First-principles data

Compound	Symmetry	System	measured	Method	Remark	Result
ordered MgS<sub>0.5</sub>Se<sub>0.5</sub>	C2/m	P substituting for S, in-plane biaxial strain of -2.4%, (11-20) orientation (pseudocubic {110}), 1-in-9 substitution	-	HSEsol	-	theoretical largest energy gap near the Fermi level 1.709 eV; theoretical energy gap between occupied and unoccupied states 0.706 eV; M<sub>tot</sub> per cell 1 Bohr magnetons; largest on-site spin moment 0.353 Bohr magnetons
Al<sub>4</sub>AsSb<sub>2</sub>P	Pm	neutral As-on-P antisite, 32-atom cell, chemical potentials of the pure elements	-	DFT (PBE)	-	E<sub>f</sub> 0.07 eV
Al<sub>2</sub>B<sub>3</sub>N<sub>5</sub>	Cm	Ge substituting for Al (site 1 of 2), 1 in every 6 substituted	-	DFT (PBEsol)	-	substitution energy E<sub>sub</sub> 4.40 eV
ordered Sn<sub>0.25</sub>Si<sub>0.25</sub>Ge<sub>0.5</sub>	R3m	-	-	DFT (PBE)	-	heat of formation 0.09 eV atom⁻¹
GaP	R-3m	neutral Ga vacancy, 28-atom cell, Ga-rich	-	r2SCAN+D3(BJ)	doubtful: it includes the strain energy of another functional's geometry	E<sub>f</sub> 3.32 eV
ilmenite-type magnesium metastannate	R-3	-	MgSnO3 (phase not stated): optical gap = 3.38 eV (film, direct allowed, spray-deposited from 1:1 Mg:Sn solution, annealed at 500 C, Tauc plot)	PW91	-	theoretical bandgap energy 2.81 eV
hcp Co	P63/mmc	(10-10) surface, 10.8 Å film	Co (hcp, P63/mmc): work function = 5 eV	DFT (PBE)	-	work function φ 4.72 eV
ordered Sn<sub>0.5</sub>Ge<sub>0.5</sub>O<sub>2</sub>	Cmmm	neutral Li at an interstitial site, 24-atom cell, chemical potentials of the pure elements	-	r2SCAN meta-GGA	-	E<sub>f</sub> 0.00 eV
B1 niobium(IV) carbide(0 0 1) surface	-	11.1-Å-thick slab	NbC (Fm-3m): work function = 4.02 eV (298 K)	DFT-LDA	-	work function φ 4.03 eV
orthorhombic Sb2Se3	Pnma	-	band gap = 1.2 eV (orthorhombic, 0 K, approximate)	optB88-vdW	-	theoretical bandgap energy 0.88 eV
Mg<sub>3</sub>S<sub>2</sub>Se	P3m1	As substituting for S (site 2 of 2), 1 in every 8 substituted	-	DFT (PBE)	-	theoretical largest energy gap near the Fermi level 2.120 eV; theoretical energy gap between occupied and unoccupied states 0.000 eV
InGa3Sb4	P-43m	-	-	SevenNet-l3i5 (machine-learned potential)	-	bulk modulus B 29 GPa
antifluorite magnesium germanide	-	neutral Ge-on-Mg antisite, 24-atom simulation cell, Ge-rich chemical potentials	-	WC	-	E<sub>f</sub> 0.71 eV
TiSiC<sub>2</sub>	P3m1	P substituting for C (site 4 of 6), 1 in every 18 substituted	-	HSEsol	-	theoretical largest energy gap near the Fermi level 1.001 eV; theoretical energy gap between occupied and unoccupied states 0.000 eV
MoSeTe	P-6m2	Bi substituting for Se, 1 in every 8 substituted	-	DFT (PBE)	doubtful: it includes the strain energy of another functional's geometry	substitution energy E<sub>sub</sub> 1.93 eV
LiMgN (lithium magnesium nitride)	P4<sub>2</sub>/mmc	(1 0 1)-oriented surface, 8.6-Å-thick slab	-	HSE06@PBE	-	ionisation energy 4.04 eV